Simulation summary

When an N atom (bonded to 3 Si) of intact adsorbed trisilylamine on pristine β-Si3N4(0001) (adsorption density 0.67 nm⁻²) is calculated with HSE06 ΔSCF on r2SCAN+rVV10 geometries (remark: not checked against measurements; the surface is metastable, as it has a lower form; at best metastable, as a reacted form is lower), the N 1s CLS relative to N coordinated to 3 Si in an isolated SiH3(NSi2H6) molecule is 0.65 eV.